We ran PBE on a two-dimensional crystal of ordered Ge₀.₂₅Sn₀.₇₅O and found that its avg. NN distance rNN is 2.134 angstrom, its thickness d from the bottommost to the topmost atom is 2.361 angstrom, its lattice parameter along the a axis is 4.137 angstrom, its b-axis length is 6.914 angstrom and its mean Ge-site bond distance (CN = 4) is 2.118 angstrom.
When ordered PbS₀.₅Se₀.₅ (P4/mmm) is calculated with PBE (remark: doubtful: it includes the strain energy of another functional's geometry), the ΔEf is -0.52 eV/atom.
We ran PBEsol on ordered Ga₀.₇₅Al₀.₂₅As (P3m1) (-1.5% uniaxial strain along [0001]) and found that its volume per atom is 22.8 Å3/atom.
When TaNb₄VN₆ (P4/mmm) (at 5 GPa) is calculated with WC, the DOS near EF (about ±0.4 eV) is 0.502 states/eV per atom, the DOS spin polarization near EF is 7.55 % and the maximum local spin moment is 0.965 μ_B.
We ran LAK on rocksalt NbC (remark: without LO-TO splitting) and found that its highest phonon wavenumber at q = 0 (without LO–TO splitting) is 492 cm^-1. In the lab, NbC (Fm-3m) shows a zone-centre TO phonon of 17 THz (zone-centre optical mode, TO and LO not distinguished).
When ordered Zr₀.₂₅Hf₀.₇₅O₂ (C222) is calculated with PBE, the CBM effective mass is 0.63 mₑ.
We ran r²SCAN on ScY₂Al₃N₆ (P3m1) (remark: doubtful) and found that its CBM effective mass is 1.31 mₑ.
We ran PBEsol on Ti3Ta2Ru4Cu (P4mm) and found that its volume per atom is 14.6 Å3/atom.